Computed values

r2SCAN+rVV10 run on GaSb3O6 in P21/c finished: E_compound − E_competing phases = 30 meV atom⁻¹
r2SCAN+rVV10 run on Cd1 I1 in R-3m, no. 166 finished: crystal density = 5.37 g cm⁻³, E_compound − E_competing phases = 56 meV atom⁻¹, crystal binding energy relative to isolated atoms = 1.87 eV per atom
vdW-DF-cx run on Br2 Ge2 O1 Rb4 S7 Sb2 in P1, no. 1 finished: calculated electronic band gap = 2.00 eV
HSE06 hybrid DFT run on Cd2 O8 Te3 in C2/c, no. 15 finished: calculated electronic band gap = 4.71 eV